First-principles data

Crystal	Symmetry	Theory	log₁₀ D*_F (800 K, perfect crystal, MD with DFT-corrected potential, value or upper limit) [cm²/s]	log₁₀ σ_F (ionic, 800 K, perfect crystal, value or upper limit) [log₁₀ of S/cm]
orthorhombic SrPbSnF6	Aem2	PET-MAD corrected by r2SCAN+rVV10, by classical dynamics	-5.30	0.09